* chromium aluminum carbide MAX phase, substitutional iridium on the aluminum site, substituted fraction x = 1/8: r2SCAN (remark: doubtful: the cells may be in different spin or electronic states, so their differences needn't come from the stated change) energy of substitution -0.69 eV
* rhombohedral La2ZnPtO6 (lanthanum zinc platinum oxide) in R-3, no. 148, neutral lanthanum vacancy, relative to the pure elements, supercell of 30 atoms: LDA (remark: doubtful: it includes the strain energy of another functional's geometry) ΔE_f 11.23 eV